First-principles data

1. CaRh₂GeP (100) (I4mm, #107), 10.1 Å slab: HSE06 work function 4.0 eV
2. Ta₄Ir (101) (I4/m, #87), 9.0 Å slab: r²SCAN work function 3.6 eV